PbCuAgGeS3Se in P1 by TASK => direction-averaged hole mass m_h (harmonic mean) 1.188 m_0
SrMgZn in P4/nmm by vdW-DF3-opt2 => cell volume per atom 27.3 A^3/atom
CuHg2AlSe4 in I-4 by hybrid DFT (HSE06) => calculated band gap 0.87 eV
Ba2V3O9 in P21, uniaxial strain ε = +0.75% along [001] by DFT-PBEsol => largest local spin magnetic moment μ_spin 0.714 μ_B, elastic strain energy 0.225 meV/atom, uniaxial tensile stress (negative in compression) 0.662 GPa